Task: estimate the r2SCAN result for Cu₃Sn in Cmcm, #63.
Answer: calculated band gap 0.00 eV
Experiment gives Cu3Sn (phase not stated) a band gap of 0 eV (a metal, no gap).

Q: What does r2SCAN give for La₃Ga₂Sn₃ in Cmcm, #63?
A: The plasma frequency is 2.73 eV, the rms Fermi velocity is 4.96 ×10⁵ m/s, the resistivity times mean free path is 33.4 ×10⁻¹⁶ Ω m², the lowest plasma frequency is 2.60 eV, the highest plasma frequency is 2.93 eV and the resistivity times mean free path along best axis is 28.8 ×10⁻¹⁶ Ω m².

Task: estimate the r2SCAN result for LaTiOsO₆ in P312, #149.
Answer: volume 13.4 Å³/atom

Q: What does r2SCAN give for Ta₅Nb₂Mn in Pbam, #55?
A: The nearest neighbours (Ta–Mn) is 2.80 Å and the nearest neighbours (Ta–Nb) is 2.82 Å.